glassy InGaZnO4, O atom (bonded to 1 In, 1 Ga and 1 Zn; 3.67 Å from the defect) at interstitial H (charge -1; as H on metal; nearest metals Zn at 1.7 Å, Zn at 1.8 Å, Ga at 3.0 Å, Ga at 3.0 Å and Zn at 3.2 Å) by HSE06 on r2SCAN geometries (remark: such values missed their lab check; a learned potential made the glass; usually not the lowest form at this charge) => quadrupole coupling C_Q of ¹⁷O 4.83 MHz